optB88-vdW gives Ca2Rh3 (No. 71) a density of states within about 0.2 eV of the Fermi level of 0.999 states/eV per atom, a spin polarisation near the Fermi level of -28.19 % and a largest spin moment on one atom of 0.383 μB.
LDA gives InScCu2O2Te2 (No. 99) (at 15 GPa) a calculated band gap of 0.00 eV.
MACE-MPA-0 (machine-learned potential) gives Sr2CaInN (P4/mmm) an elastic constant C44 of 30.13 GPa, a Poisson's ratio (Hill average) of 0.254, a longitudinal speed of sound in a polycrystal of 4.216 km/s, a transverse speed of sound in a polycrystal of 2.421 km/s and an elastic Debye temperature of 261.8 K.
r²SCAN+rVV10 predicts that Tl2MnCl5Br (I4mm) (on the lattice of Cs2MnCl5Br) has a net moment of 0.33 μB per atom.
PBEsol gives MgAu2Al (No. 8) a lowest optical phonon at the zone centre (negative if imaginary) of 71.45 cm⁻¹, an electron-phonon coupling constant λ of 0.358 and an electrons' mean free path at 300 K of 13.83 nm.
PBEsol+D3 gives Ga2SiTe (No. 122) (+2% uniaxial strain along [001]) a calculated band gap of 0.72 eV.
PBEsol gives Sc6Sb2PS3 (No. 12) (on the lattice of Sc6As2PS3) (remark: without LO-TO splitting) a top optical phonon of 368 cm⁻¹.
rev-vdW-DF2 gives PtPd2Al (P4/mmm) a density of states within about 0.2 eV of the Fermi level of 0.810 states/eV per atom, a mean Fermi velocity of 3.564 10⁵ m/s, a shear modulus (Hill average) of 70.80 GPa, a Young's modulus (Hill average) of 189.4 GPa, an elastic constant C11 of 250.9 GPa and an elastic constant C12 of 165.5 GPa.
HSE06 predicts that La3MoO6 (No. 148) (remark: not the ground state) has a calculated band gap of 2.54 eV.
r2SCAN gives Ta3NbCo4Ge4 (No. 215) a volume of 15.2 Å³ per atom.
MS0 gives Sn2TeS6 (No. 162) a hole mass (harmonic mean over directions) of 1.355 m_e.
HSE06+D3(BJ) predicts that ZrSnTi2Te8 (No. 12) has a calculated band gap of 0.00 eV.